Calculated properties

crystal	method	result
LaOBr(001) (P4/nmm)/BaCu₂O₂(001) (I4₁/amd) heterointerface	r2SCAN+rVV10 with HSE06 band edges	valence-band edge of LaOBr above that of BaCu₂O₂ -3.17 eV; conduction-band edge of LaOBr above that of BaCu₂O₂ -0.730 eV
InSe(0001) (P6₃/mmc)/RbI(100) (Fm3̄m) heterointerface	r2SCAN+rVV10 with HSE06 band edges	valence-band edge of InSe above that of RbI 0.418 eV; conduction-band edge of InSe above that of RbI -3.07 eV
CaWO₄(112) (I4₁/a)/Si(111) (Fd3̄m) heterointerface, fit 2	r2SCAN+rVV10 with HSE06 band edges	valence-band edge of CaWO₄ above that of Si -4.93 eV; conduction-band edge of CaWO₄ above that of Si -0.464 eV
SrO(100) (Fm3̄m)/KF(100) (Fm3̄m) heterointerface, fit 2	r2SCAN+rVV10 with HSE06 band edges	valence-band edge of SrO above that of KF 3.51 eV; conduction-band edge of SrO above that of KF -0.117 eV
Bi₂Se₃(0001) (R3̄m)/Rb₂SnCl₆(111) (Fm3̄m) heterointerface	r2SCAN+rVV10 with HSE06 band edges	valence-band edge of Bi₂Se₃ above that of Rb₂SnCl₆ 2.13 eV; conduction-band edge of Bi₂Se₃ above that of Rb₂SnCl₆ -1.43 eV
P-4m2 AlInAs2(100) [zincblende (110)] on Cmcm MgTi2O5(001)	r2SCAN+rVV10 with HSE06 band edges	valence-band edge of AlInAs₂ above that of MgTi₂O₅ 3.90 eV; conduction-band edge of AlInAs₂ above that of MgTi₂O₅ 0.849 eV
LaAlO₃(110) (Pm3̄m)/YFeO₃(100) (Pnma) heterointerface	r2SCAN+rVV10 with HSE06 band edges	valence-band edge of LaAlO₃ above that of YFeO₃ -0.539 eV; conduction-band edge of LaAlO₃ above that of YFeO₃ 0.700 eV
NaF(100) (Fm3̄m)/CdTe(110) (F4̄3m) heterointerface, fit 2	r2SCAN+rVV10 with HSE06 band edges	valence-band edge of NaF above that of CdTe -4.25 eV; conduction-band edge of NaF above that of CdTe 3.30 eV
C(110) (Fd3̄m)/CdS(110) (F4̄3m) heterointerface	r2SCAN+rVV10 with HSE06 band edges	valence-band edge of C above that of CdS 0.156 eV; conduction-band edge of C above that of CdS 3.35 eV
Pca21 HfO2(100) on Cmcm Ca3VN3(100)	r2SCAN+rVV10 with HSE06 band edges	valence-band edge of HfO₂ above that of Ca₃VN₃ -4.35 eV; conduction-band edge of HfO₂ above that of Ca₃VN₃ -0.221 eV
IrAs₃(110) (Im3̄)/InP(110) (F4̄3m) heterointerface	r2SCAN+rVV10 with HSE06 band edges	valence-band edge of IrAs₃ above that of InP 1.44 eV; conduction-band edge of IrAs₃ above that of InP 0.789 eV
P-3m1 SrZn2As2(0001) on P-3m1 MgI2(0001), fit 2	r2SCAN+rVV10 with HSE06 band edges	valence-band edge of SrZn₂As₂ above that of MgI₂ 2.37 eV; conduction-band edge of SrZn₂As₂ above that of MgI₂ -0.681 eV